amorphous InGaZnO4, O atom (bonded to 1 In, 1 Ga and 2 Zn; to 1 In, 1 Ga and 1 Zn without the defect; 3.92 Å from the defect) at interstitial H (charge +1; as a hydroxyl; nearest metals Zn at 2.2 Å, In at 2.6 Å, Ga at 2.7 Å, In at 2.8 Å and Ga at 2.9 Å) / HSE06 on r2SCAN geometries (remark: such values missed their lab check; a learned potential made the glass) / ¹⁷O quadrupole coupling constant (C_Q) 3.00 MHz